Calculated properties

Crystal  Case  Method  Remark  Result
aqueous cleavage of the Si-O bond of SiF-O at a corner of the cube Si8O12, whose other corners bear H (a cluster model of SiO2) by OH⁻  1 M etchant, 3 more waters treated explicitly, associative channel  ωB97M-V/SMD//B3LYP-D4  this method missed its lab check  Gibbs energy barrier at 25 °C (largest rise from the reactants or any minimum reached first) 54.2 kJ/mol; log10 of the Eyring rate per bond in s⁻¹ (25 °C, 1 mol/L of etchant) 3.3; log10 of the second-order Eyring rate constant per bond in L mol⁻¹ s⁻¹ (25 °C, dilute limit) 3.3
Mg interstitial in a-SnO2  +2 charge state, average over supercells  r2SCAN+rVV10 on r2SCAN geometries  not checked against measurements; a learned potential made the glass  barrier to migrate 10 Å from its lowest site 2.83 eV